Calculated properties

With r²SCAN ΔSCF on HSE06 geometries, we obtain for an O atom (bonded to 2 Si at 1.62 to 1.68 Å with an angle of 117°; 3.1 Å from the defect's centre; 0.4 Å into the amorphous SiO2 from the interface) at a Ge dangling bond (backed by two Si and one Ge) (charge 0; spin moment 1 μB; 1.4 Å into the Si0.5Ge0.5 from the interface) in a stack of SiO<sub>2</sub>/Si<sub>0.5</sub>Ge<sub>0.5</sub>(001) with the substrate at its relaxed lattice constant (remark: atoms' shifts narrowly missed their lab check; one small model of the interface; the alloy is an ordered stand-in; the mean of any spin-split line) an O 1s CLS vs. the same atom with the defect absent of -0.04 eV.
With RPBE, we obtain for cubic AuIn<sub>2</sub> in Fm-3m a lattice parameter a of 6.783 Å. Experimentally, AuIn2 (Fm-3m) has a = 6.51 Å (CaF2 type).